First-principles data

HfNi12Zn3 (Im-3m, cubic), wavelength: 633, thickness: 10; GGA-PBEsol; mean absorption cross section per unit volume of a small sphere in water at wavelengths from 400 to 700 nm: 15.5 μm² per μm³; mean absorption cross section per unit volume of a small sphere in water at wavelengths from 700 to 1350 nm: 3.7 μm² per μm³; ⟨ε_2^inter⟩ (λ = 800–2500 nm): 53.6
Sc2GaC MAX phase, (20-21) surface; r²SCAN; surface formation energy: 1.18 J m⁻²
Co6Si2B (P-62m); r²SCAN; second-highest principal plasma energy divided by the highest: 0.25; solar absorptance α_s (flat surface): 45 %; visible light transmittance of a film 200 nm thick: 0.00 %; plasmonic quality factor −ε_1/ε_2 at 555 nm: 0.00; spectral reflectance at 555 nm: 51 %; 555 nm reflectivity contrast between light polarizations: 8 points
Zr3N2 (R-3c, rhombohedral); r²SCAN; D_calc: 6.93 g/cc; cohesive energy E_c: 6.91 eV atom⁻¹; DOS(E_F): 0.38 per eV per atom
Ba3O2Br (P2_1/m, monoclinic), (110) surface; r²SCAN; surface formation energy: 0.30 J m⁻²
Hf3Co2Si3 (Cmcm, orthorhombic); r²SCAN; formation energy: -0.82 eV atom⁻¹
Fe2P-type Pt2Ge, (21-31) surface; r²SCAN; surface formation energy: 1.27 J m⁻²
Na2PbP2O7 (P-1, triclinic); HSE06+D3; net magnetization: 0.00 μ_B/atom
Mg3Te2S (Cc, monoclinic); r2SCAN+rVV10; largest eigenvalue of κ_lat (r2SCAN, phonon BTE, T = 300 K): 7.66 W/m·K
Nb4NiGe (P4/mcc, tetragonal), (111) surface, non-spin-polarized; r²SCAN; surface formation energy: 2.33 J m⁻²
AgHg2InSe4 (Cm, monoclinic); r2SCAN+rVV10; average volume per atom: 28.1 Å³/atom
MnVS3 (R-3, rhombohedral); r²SCAN; bulk modulus K: 93 GPa